Q: What does r2SCAN meta-GGA give for Ga2SbBi (space group I-42d) (remark: without LO-TO splitting)?
A: The top optical phonon is 214 cm-1.

Task: estimate the HSE06 hybrid DFT result for Zr3AlC (space group Pm-3m) (remark: without LO-TO splitting).
Answer: top optical phonon 608 cm-1

Task: estimate the HSE06 hybrid DFT result for Co2GaGe (space group Fm-3m) (remark: without LO-TO splitting).
Answer: top optical phonon 216 cm-1

Task: estimate the DFT (PBEsol) result for B2 TiRu (space group Pm-3m) (-3% uniaxial strain along [111]) (remark: without LO-TO splitting).
Answer: top optical phonon 252 cm-1

Task: estimate the SevenNet-0+D3(BJ) (machine-learned potential) result for ZnIn2ZrN4 (space group I-4) (on the lattice of ZnSc2ZrN4) (remark: without LO-TO splitting).
Answer: top optical phonon 675 cm-1

Q: What does DFT (PBEsol) give for CaScAu2Ga2 (space group P-3m1) (remark: without LO-TO splitting)?
A: The top optical phonon is 222 cm-1.

Q: What does r2SCAN meta-GGA give for BaNbSbO6 (space group Cm) (remark: without LO-TO splitting)?
A: The top optical phonon is 839 cm-1.

Task: estimate the DFT (PBEsol) result for Ta3GeC (space group Cmcm) (remark: without LO-TO splitting).
Answer: top optical phonon 737 cm-1

Task: estimate the PET-OMat-S (machine-learned potential) result for In2Ga2As3Sb (space group P3m1) (+1% biaxial strain in the (0001) plane) (remark: without LO-TO splitting).
Answer: top optical phonon 232 cm-1

Task: estimate the DFT (PBEsol) result for WNbGe2 (space group P-6m2) (remark: without LO-TO splitting).
Answer: top optical phonon 300 cm-1

Q: What does GFN1-xTB (tight binding) give for PtS (space group P42/m) (-4.5% uniaxial strain along [110]) (remark: without LO-TO splitting)?
A: The top optical phonon is 373 cm-1.

Q: What does DFT (PBEsol) give for IrN2 (space group Pnnm) (remark: doubtful; without LO-TO splitting)?
A: The top optical phonon is 942 cm-1.

Task: estimate the BEEF-vdW result for V2AlC (space group R3m) (remark: without LO-TO splitting).
Answer: top optical phonon 695 cm-1

Task: estimate the HSE06 hybrid DFT result for KBr3 (space group P-1) (remark: without LO-TO splitting).
Answer: top optical phonon 175 cm-1

Task: estimate the HSE06 hybrid DFT result for TaNbSb2O10 (space group Amm2) (remark: without LO-TO splitting).
Answer: top optical phonon 1000 cm-1

Task: estimate the HSE06 hybrid DFT result for Na2Pd3O4 (space group Immm) (+1% uniaxial strain along [001]) (remark: without LO-TO splitting).
Answer: top optical phonon 614 cm-1

Task: estimate the PET-OMat-S (machine-learned potential) result for ZnIn2Se4 (space group P-42m) (+2% biaxial strain in the (001) plane, other dimensions held) (remark: without LO-TO splitting).
Answer: top optical phonon 194 cm-1

Q: What does PET-OMat-S (machine-learned potential) give for ScZrRuCo (space group F-43m) (on the lattice of ScZrRuIr) (remark: without LO-TO splitting)?
A: The top optical phonon is 233 cm-1.

Task: estimate the DFT (PBEsol) result for AgAu2Al (space group P63/mmc) (remark: without LO-TO splitting).
Answer: top optical phonon 279 cm-1

Q: What does DFT (PBEsol) give for CsK2I3 (space group P-3m1) (remark: without LO-TO splitting)?
A: The top optical phonon is 123 cm-1.

Q: What does DFT (PBEsol) give for Fr6H2BrCl3 (space group Cm) (-1.5% biaxial strain in the (100) plane) (remark: without LO-TO splitting)?
A: The top optical phonon is 560 cm-1.

Q: What does r2SCAN meta-GGA give for RbAcTe2 (space group P63/mmc) (on the lattice of CsAcTe2) (remark: without LO-TO splitting)?
A: The top optical phonon is 132 cm-1.

Task: estimate the DFT (PBEsol) result for Pd2Tl3 (space group P-3m1) (remark: without LO-TO splitting).
Answer: top optical phonon 151 cm-1

Q: What does DFT (PBEsol) give for BaSr2Ga4O9 (space group R32) (on the lattice of BaSr2In4O9) (remark: without LO-TO splitting)?
A: The top optical phonon is 493 cm-1.

Task: estimate the r2SCAN meta-GGA result for Pb3S2Se (space group P-3m1) (remark: without LO-TO splitting).
Answer: top optical phonon 231 cm-1

Q: What does r2SCAN meta-GGA give for MnFeZn4 (space group P4/mmm) (+0.8% uniaxial strain along [100]) (remark: without LO-TO splitting)?
A: The top optical phonon is 237 cm-1.

Q: What does MACE-MPA-0+D3(BJ) (machine-learned potential) give for ZnSiO3 (space group Amm2) (remark: without LO-TO splitting)?
A: The top optical phonon is 960 cm-1.

Q: What does HSE06 hybrid DFT give for InAl3As2Sb2 (space group R3m) (remark: without LO-TO splitting)?
A: The top optical phonon is 365 cm-1.

Q: What does r2SCAN meta-GGA give for chalcopyrite MgSiP2 (space group I-42d) (at 1.5 GPa) (remark: without LO-TO splitting)?
A: The top optical phonon is 493 cm-1.

Q: What does Stillinger-Weber (force field) give for ordered Cd0.25Zn0.75Se0.75Te0.25 (space group P3m1) (remark: without LO-TO splitting)?
A: The top optical phonon is 323 cm-1.

Q: What does MACE-MPA-0 (machine-learned potential) give for Ba2Y2LiAg3 (space group I4mm) (-1.5% uniaxial strain along [001]) (remark: without LO-TO splitting)?
A: The top optical phonon is 279 cm-1.

Task: estimate the DFT (PBEsol) result for L12 PtCo3 (remark: without LO-TO splitting).
Answer: top optical phonon 222 cm-1